- Ni5Al (010) surface in Pmmn, 11.1 Å film: SevenNet-0 (machine-learned potential) γ_surf 2.17 J m⁻²
- ordered Ge0.375Sn0.5Si0.125 in I-42m: OFR2 (remark: doubtful: it includes the strain energy of another functional's geometry) energy relative to the composition-weighted average of Ge3Si5 and Ge3Sn5 in their I-42m forms 26.31 meV/atom
- NbW3S6Se2 in P3m1, neutral Nb vacancy, 48-atom cell, from the pure elements: r²SCAN (remark: doubtful: it includes the strain energy of another functional's geometry) E_f 5.82 eV
- LiCdI3 in C2/m: r²SCAN+D3(BJ) hole effective mass (harmonic mean over directions) 0.800 m_0
- Ba3Mg2Cu2Sb4 in P-3m1: r²SCAN cell length a 4.681 Å, lattice parameter c 17.75 Å
- ordered YTe0.5S0.5 (11-20) surface in R3m, 7.9 Å film: r²SCAN mean nearest-neighbour distance 2.759 Å, height difference between the highest and lowest nuclei in the film 6.628 Å, shortest interatomic distance 2.624 Å
- Bi6S11I in Cm, far pair: r²SCAN+D3(BJ) energy change ΔE on forming the pair from isolated defects -0.479 eV
- ScNaV2O7 in C2: LDA+U calculated E_gap 3.33 eV
- Sc4NbCo5 (110) surface in P4/mmm, 8.7 Å film: r²SCAN+rVV10 work function φ 4.14 eV
- PbGeSn2Se3Te in Amm2: r²SCAN+rVV10 CBM effective mass 0.25 m_0
- rhombohedral perovskite LaAlO3, Pb substitutional on La (Pb_La), 1 in 8: PBE0 calculated largest energy gap near the Fermi level 4.498 eV, calculated energy gap between occupied and unoccupied states 1.517 eV, net magnetic moment of the simulation cell (spin only) 1 Bohr magnetons, maximum atom-resolved spin moment 0.207 Bohr magnetons [experiment: undoped LaAlO3 (perovskite, R-3c): band gap 5.6 eV]
- Hf3Co2Li3 in P-62m: r²SCAN V/N 16.7 Å3/atom
- Hf4Ti4C5 in R3m, Cl substituting for C (site 3 of 3), 1 in 10: r²SCAN D(E) averaged from about 0.4 eV below to about 0.4 eV above EF 0.412 states/eV per atom
- Ag3Cu2 in P4/mmm: EAM (force field) minimum optical phonon frequency ω_min at the Γ point (imaginary modes negative) 39.44 cm⁻¹
- Sr2MgAg (110) surface in P4/mmm, 11.1 Å film: HSE03+SOC work function φ 2.63 eV
- LaCoN3 (100) surface in P-1, 4.0 Å film: BLYP (remark: doubtful: it includes the strain energy of another functional's geometry) γ_surf 0.48 J m⁻²
- Zr3Co2RhCu3Si6 in F222: PBEsol V/N 13.9 Å3/atom
- InAl2P2Sb in P3m1, Si substituting for P (next to 3 Al and 1 In), 25% Si: HSE06 D(E) averaged from about 0.4 eV below to about 0.4 eV above EF 0.146 states/eV per atom
- K2ScBiTe4 in P2/m, Cl substitutional on Te (Cl_Te) (next to 2 Bi, 3 K and 1 Sc), 1 in 16: r²SCAN cell length a 7.819 Å, b-axis lattice constant 4.424 Å, lattice parameter c 8.459 Å, avg. dopant–NN distance (6 neighbors) 3.295 Å, atomic volume change ΔΩ/Ω0 -0.235 %
- HfIr3B4 in P63/m, neutral Ir on the Hf site (Ir_Hf), 32-atom cell, from the pure elements: PBEsol E_f 4.16 eV
- SrPd2Sb in Pnma, (100) surface, 11.6 Å film: LDA (remark: doubtful: it includes the strain energy of another functional's geometry) γ_surf 1.17 J m⁻²
- La2PdIn2 (001) surface in C2/m, 11.3 Å film: r²SCAN work function φ 3.69 eV
- Ba2AgAuSb2 in P-6m2, neutral Au-site vacancy (V_Au), 24-atom cell: HSE06 D(E) averaged from about 0.4 eV below to about 0.4 eV above EF 0.171 states/eV per atom
- CuAl2Ru2 in P4/m: optB88-vdW (remark: doubtful: it includes the strain energy of another functional's geometry) E_form -0.39 eV/atom
- LaPd2GaGe (100) surface in P4/nmm, 4.3 Å film: HSE06 (remark: doubtful: it includes the strain energy of another functional's geometry) γ_surf 1.17 J m⁻²
- Lu4SnGeTe2 in I-4: OFR2 (remark: doubtful: the cell and its end members may not have kept one structure) energy relative to the composition-weighted average of Lu2GeTe and Lu2SnTe in their I-42d forms -2.123 meV/atom
- Ba2LaRh in P4/nmm: PBEsol V/N 39.7 Å3/atom
- Y3Sc2SiTe5 in C2/m: PBEsol D(E) averaged from about 0.4 eV below to about 0.4 eV above EF 0.287 states/eV per atom, energy relative to the composition-weighted average of Sc5SiTe5 and Y5SiTe5 in their C2/m forms 17.10 meV/atom
- TiNbGaC in P63mc, Al substituting for Ga, 25% Al: r²SCAN D(E) averaged from about 0.4 eV below to about 0.4 eV above EF 0.324 states/eV per atom
- Y3SbO7 in Cmcm, Sc substitutional on Y (Sc_Y) (8-fold site), 1 in 12: r²SCAN substitution energy E_sub 1.13 eV
- ZrTi4Pt in Cmmm: PBEsol V/N 16.9 Å3/atom
- Ag9In5 in P3m1: PBEsol (remark: doubtful) D(E) averaged from about 0.4 eV below to about 0.4 eV above EF 0.315 states/eV per atom